First-principles data

* (CH3)3CNH2 surface species on a TaSi2(10-12) slab with silicon termination: detailed balance with unit sticking on r2SCAN+rVV10//rev-vdW-DF2 (remark: the same calculation in rev-vdW-DF2 missed its lab check on binding energies) log10 of the rate constant for desorption in s⁻¹ at 200 °C 4.8, log10 of the rate constant for desorption in s⁻¹ at 300 °C 6.9, log10 of the rate constant for desorption in s⁻¹ at 400 °C 8.4
* adsorbed CH2CCHCCH on Ni/Si-terminated NiSi(111): detailed balance with unit sticking on optB88-vdW//rev-vdW-DF2 (remark: the same calculation in rev-vdW-DF2 missed its lab check on binding energies) log10 of the rate constant for desorption in s⁻¹ at 200 °C -24.4, log10 of the rate constant for desorption in s⁻¹ at 300 °C -16.6, log10 of the rate constant for desorption in s⁻¹ at 400 °C -11.2
* chd adsorbed on N/Ti-terminated TiN(100), chd: 1,3-cyclohexadiene: detailed balance with unit sticking on r2SCAN+rVV10//rev-vdW-DF2 (remark: the same calculation in rev-vdW-DF2 missed its lab check on binding energies) log10 of the rate constant for desorption in s⁻¹ at 200 °C 6.9, log10 of the rate constant for desorption in s⁻¹ at 300 °C 8.6, log10 of the rate constant for desorption in s⁻¹ at 400 °C 9.7
* TaCl3 surface species on an Al3Ta(110) slab with aluminum termination: detailed balance with unit sticking on rev-vdW-DF2 (remark: this method missed its lab check on binding energies) log10 of the rate constant for desorption in s⁻¹ at 200 °C -24.5, log10 of the rate constant for desorption in s⁻¹ at 300 °C -17.3, log10 of the rate constant for desorption in s⁻¹ at 400 °C -12.3
* SiCl2I2 surface species on a CoSi2(111) slab with silicon termination: detailed balance with unit sticking on r2SCAN+rVV10//rev-vdW-DF2 (remark: the same calculation in rev-vdW-DF2 missed its lab check on binding energies) log10 of the rate constant for desorption in s⁻¹ at 200 °C 11.7, log10 of the rate constant for desorption in s⁻¹ at 300 °C 12.6, log10 of the rate constant for desorption in s⁻¹ at 400 °C 13.2
* MoCp(CO)2(NO) adsorbed on Mo(110): detailed balance with unit sticking on RPBE//rev-vdW-DF2 (remark: the same calculation in rev-vdW-DF2 missed its lab check on binding energies; some starts fell apart, so it may be short-lived) log10 of the rate constant for desorption in s⁻¹ at 200 °C -16.7, log10 of the rate constant for desorption in s⁻¹ at 300 °C -10.2, log10 of the rate constant for desorption in s⁻¹ at 400 °C -5.6
* atomic Cl adsorbed on Mo/N-terminated β-Mo2N(001): detailed balance with unit sticking on r2SCAN+rVV10//rev-vdW-DF2 (remark: the same calculation in rev-vdW-DF2 missed its lab check on binding energies) log10 of the rate constant for desorption in s⁻¹ at 200 °C -32.2, log10 of the rate constant for desorption in s⁻¹ at 300 °C -24.1, log10 of the rate constant for desorption in s⁻¹ at 400 °C -18.4
* SiI3OC(CH3)(CHC(CH3)(O)) adsorbed on Ru/Si-terminated CsCl-type RuSi(110): detailed balance with unit sticking on optB88-vdW//rev-vdW-DF2 (remark: the same calculation in rev-vdW-DF2 missed its lab check on binding energies; a lower, chelated state may have been missed) log10 of the rate constant for desorption in s⁻¹ at 200 °C 2.1, log10 of the rate constant for desorption in s⁻¹ at 300 °C 5.2, log10 of the rate constant for desorption in s⁻¹ at 400 °C 7.4